Simulation summary

According to r²SCAN, the (100) surface of GdTiO3 [Pnma] has a valence band maximum below the vacuum level of 3.11 eV.
According to r²SCAN, the (11-20) facet of CsScSe2 [R3m] has a surface energy σ of 0.36 J/m².
At the G₀W₀@r²SCAN (with r²SCAN's spin-orbit coupling added) level, Bi6SeO12 [R-3] shows a calculated minimum direct band gap (G0W0+SOC) of 3.37 eV and a calculated minimum direct gap minus fundamental gap from G0W0 with spin-orbit coupling of 0.20 eV.
At the r²SCAN level, Sr3SnNb8O24 [P-1] shows a bulk modulus of 106 GPa.
At the r²SCAN level, the (001) facet of Zn5Ga16Sn3Sb24 [P2] shows a surface energy σ of 0.55 J/m².
At the the study of doping limits (r²SCAN+rVV10, against HSE06's band edges) level, palladium selenite (PdSeO3) [P21/m] shows a p-type Fermi-level pinning energy above the valence-band maximum of -0.26 eV.
According to r²SCAN, LiLa3MgO6 [R-3c] has a modulus of rigidity (G) of 61 GPa and a Young's modulus of 156 GPa.
At the r²SCAN level, Mo16Ga7B16 [Pmm2] (no spin) shows an average volume per atom of 11.2 A^3/atom.
According to r²SCAN+rVV10, CsGe2SiAsP2 [C2/m] has a magnetic moment per atom of 0.00 μ_B/atom.
At the r²SCAN level, Zr3Re10N20 [Pmma] shows a ρ of 10.56 g/cc, a formation energy ΔEcp relative to the most competing phases of 2 meV atom⁻¹, a cohesive energy per atom of 6.21 eV per atom and a D(EF) of 0.15 per eV per atom.
At the r²SCAN level, the (103) facet of BeGaAlSiN4 [I-4] (remark: may be polar) shows a surface energy σ of 3.01 J/m².
According to r²SCAN+rVV10, Zn4PNCl2 [I-42m] (face: (0 0 1)) (remark: with most of the surface rearranged) has a Wulff-shape surface energy Σγ_hkl A_hkl/ΣA_hkl of 0.51 J/m², a Wulff area fraction of the main facet family of 64 %, an ECS flatness of 1, an elongation of the equilibrium crystal shape of 1.02, a Wadell sphericity of the Wulff polyhedron of 0.84 and an energy of formation of a 5 nm nanocrystal of -0.548 eV per atom.
According to r²SCAN+U, Cu3WO6 [Pa-3] has a ρ of 6.64 g/cc and a formation energy ΔEcp relative to the most competing phases of 21 meV atom⁻¹. In experiments on it, the density is 6.62 g/cm³.
At the r²SCAN level, interstitial H in Ta6MoN7 [P31] shows a H binding energy (one added atom) of -1.44 eV, a relaxation volume of one H interstitial of 2.8 Å^3 and a change in total magnetization of the cell upon insertion of one H atom of 0.00 Bohr magnetons.
According to HSE, MgCdS2 [P-4m2] has an average volume per atom of 24.0 A^3/atom.
According to r²SCAN, SnNbO3F [Pna21] has an average volume per atom of 14.3 A^3/atom.
At the r²SCANh level, Ca8As2S5 [Cmc21] shows a calculated VBM–CBM gap of 1.58 eV.
At the r²SCAN level, the (20-1) surface of Mn3SnSb [C2/m] shows a work function Φ of 4.32 eV.
At the r²SCAN level, the (21-31) facet of beta-tellurium trioxide shows a surface energy σ of 1.32 J/m².
At the r²SCAN level, the (10-10) facet of Ti3N2S [P63/mmc] shows a surface energy σ of 1.52 J/m².
At the r²SCAN+D4 level, the (11-23) surface of SbTe2 [R-3m] shows a work function Φ of 4.86 eV.
At the r²SCAN level, CsLa3SnTe3 [R3m] shows an average volume per atom of 39.8 A^3/atom.
At the r²SCAN level, Ti4Nb2V2Re4Hg3 [Cmmm] shows a ρ of 12.19 g/cc, a formation energy ΔEcp relative to the most competing phases of 60 meV atom⁻¹, a cohesive energy per atom of 5.08 eV per atom and a D(EF) of 0.46 per eV per atom.
According to the RPA on two polymorphs (on r²SCAN's orbitals), B2 NiGa has a RPA energy relative to the other polymorph of 15 meV atom⁻¹.
According to r²SCAN+U, Ca3V17O20 [C2/m] has an enthalpy of formation of -2.29 eV per atom.
At the a search for hops corrected in HSE06 (with a learned potential, which alone relaxed some or all structures) level, Ni7Ga2O10 [P-1] (ion: Cu, by: interstitial, directions: 1) shows a lowest barrier to long-range interstitial Cu migration with the HSE06 hybrid functional of 4.59 eV.
According to r²SCAN, CaYAlTiO6 [Pc] has a high-frequency dielectric constant ε∞ (r2SCAN) of 4.50.
According to r²SCANh, Mg15BeSnSi15As24P8 [P1] has a magnetic moment per atom of 0.00 μ_B/atom.
According to r²SCAN, the (0001) facet of VMoReN3 [R-3m] has a work function Φ of 7.24 eV.
According to HSE, CsScHf3Te2S6 [P-3m1] has a calculated lowest direct bandgap of 1.19 eV.
According to DD-r²SCANH with spin-orbit coupling, Ca4SnSe2S3 [R-3m] has a DD-r2SCANH minimum direct gap minus fundamental gap of 0.35 eV.
According to HSE, Ni2Al2Ge [P3m1] has a calculated VBM–CBM gap of 0.00 eV.